{"compound": "slab model of the orthorhombic Pca21 ZrO2 (111) surface (free-standing, 6 cation layers)", "system": "polar axis c, with 1 × (OH⁻ added on the positive face and H⁺ added on the negative face), doped with 1 Ti for Zr per 46 Å² cell, dopants in the outermost cation layer at the polarization's positive face", "method": "LDA on r2SCAN+rVV10 geometries", "remark": "not checked against measurements", "doping reaction energy (reactant: rutile TiO2, by-product: monoclinic ZrO2) [eV per Ti]": 0.093}